Calculated properties

| Crystal | System | Theory | Remark | ΔE_ZPE,ads [eV] | Bader charge on the adsorbate (net) [e] | ΔΦ (after minus before adsorption) at one adsorbate per 1.49 nm² [eV] | top harmonic vibrational frequency of the adsorbed species [cm^-1] |
|---|---|---|---|---|---|---|---|
| Ni(dmap)2 adsorbed on Al-terminated NiAl(100) | dmap: 1-dimethylamino-2-propoxide | rev-vdW-DF2 | a bond is so stretched that an adsorbate may be little more than its pieces | -0.01 | -2.88 | -1.52 | 3093 |